First-principles data

1T-TiSe2, neutral Li interstitial defect (Li_i), 27-atom cell, Ti-rich by SevenNet-l3i5 (machine-learned potential) (remark: doubtful: it includes the strain energy of another functional's geometry) -> ΔEf -1.47 eV